[HSE06@PBE] lanthanum lutetium tantalum oxide (LaLuTa2O8) (space group P-1), (2+2) SL: theoretical band gap = 5.96 eV
[PBE0] indium scandium gallium nitride (In2ScGaN4) (space group P3m1), (1+1) SL: theoretical band gap = 2.68 eV
[mBJ] Sr4As2O (space group I4/mmm): theoretical band gap = 1.84 eV
[PBE+D3(BJ)] InGaPBi (space group P3m1): theoretical band gap = 0.00 eV
[HSE06@PBE] MoSeTe, free-standing 2D crystal, 180°-twisted bilayer, Te-on-Mo stacking: theoretical band gap = 1.18 eV
[DFT-LDA] molybdenum telluride (MoTe2), free-standing 2D crystal, parallel bilayer, Te-on-Te stacking: theoretical band gap = 1.12 eV
[DFT (PBEsol)] Cu2OSe (space group C2): theoretical band gap = 0.00 eV
[DFT (PBEsol)] yttrium scandium indium nitride (YScIn2N4) (space group Cm): theoretical band gap = 1.12 eV
[DFT (PBE)] AgPt (space group P3m1), 4 + 4 superlattice: theoretical band gap = 0.00 eV
[PBE+SOC] molybdenum selenide (MoSe2), free-standing 2D crystal, double layer, interlayer rotation 180°, Se–Se eclipsed across the interface: theoretical band gap = 1.43 eV
[DFT-LDA] Mg6SSe5 (space group Cm): theoretical band gap = 2.63 eV
[HSE06@PBE] InGaAl2N4 (space group P3m1), 1 + 1 superlattice: theoretical band gap = 2.41 eV
[HSE03] BiSbSeTe2, free-standing 2D crystal: theoretical band gap = 1.05 eV
[r2SCAN0] Ge2STe (space group Cm): theoretical band gap = 1.46 eV
[PBE0@PBE] AlGaB2P4 (space group P3m1), (2+2) SL: theoretical band gap = 1.60 eV
[DFT (PBE)] B2NP (space group R3m): theoretical band gap = 0.32 eV